We ran HSE06 on Ga4AlP2Bi2Sb [Cm] and found that its formation energy per atom is -0.23 eV/atom.